First-principles data

DFT (r2SCAN) gives Sr2Al(PO4)(OH)4 in I-4 an E_f of -2.4 eV per atom. r2SCAN+rVV10 gives the (101) surface of Ba2Gd2O5 in P4mm a surface formation energy of 0.8 J/m2. DFT (r2SCAN) predicts that Ru3Pt in Pmma has a calculated energy band gap of 0.0 eV. DFT (r2SCAN) predicts that Al4NiLu in Cmcm has a shear modulus μ of 67 GPa and a Young's modulus of elasticity of 166 GPa. DFT (r2SCAN) gives Pd2NiSi3 in Pnma an E_f of -0.5 eV per atom. DFT (r2SCAN) gives Be3Zn2Te5 in P2_1 a calculated minimum direct band gap of 2.53 eV. DFT (r2SCAN) gives Al3Pm8N6 in P-3m1 a crystal density of 6.95 g/cm3, an energy relative to competing phases of 45 meV atom⁻¹ and an electronic density of states at the Fermi level N(EF) of 0.24 per eV per atom. RPBE gives the La18OTe35(001) surface in Pm (remark: on the OTe8 side of (001), N next to La, H to O) a RPBE activation energy for NH3* dissociation of 0.69 eV, a NH3 dissociation TS energy (RPBE) of -0.07 eV and a dissociative chemisorption energy of NH3 with fragments on neighbouring sites at the RPBE level of -0.11 eV.